Q: What does DFT-r2SCAN give for CoNiGeSi (space group Pmm2) (-3% biaxial strain in the (100) plane)?
A: The computed band gap is 0.00 eV.

Task: estimate the SevenNet-l3i5 (machine-learned potential) result for Cl1 I2 La2 N1 (space group P-4m2).
Answer: ΔH_f -1.42 eV per atom

Q: What does DFT-PBE give for PbFCl-type ZrOS (+2% biaxial strain in the (001) plane, other dimensions held) (remark: doubtful)?
A: The average high-frequency dielectric constant is 10.32 and the directionally averaged long-wavelength refractive index is 3.213.

Task: estimate the PBE+U result for Ba2 Co1 In2 O6 (space group Cm).
Answer: mean atomic volume 16.5 Å3/atom